{"compound": "monoclinic gadolinium yttrium oxide Gd₃Y₁₃O₂₄", "space_group": "C2, #5", "method": "r2SCAN", "rms displacement along one axis at 298 K (Gd) [Å]": 0.062, "rms displacement along one axis at 298 K (Y) [Å]": 0.063, "rms displacement along one axis at 298 K (O) [Å]": 0.075}
{"compound": "hexagonal Sr-Pd compound SrPd₅", "space_group": "P6/mmm, #191", "method": "r2SCAN", "root mean square Fermi speed [×10⁶ m/s]": 0.42, "coupling weighted logarithmic mean phonon energy [meV]": 10, "coupling weighted root mean square phonon energy [meV]": 13, "lambda times mean square phonon energy [meV²]": 63, "phonon energy below which half of lambda lies [meV]": 10, "highest phonon energy [meV]": 33}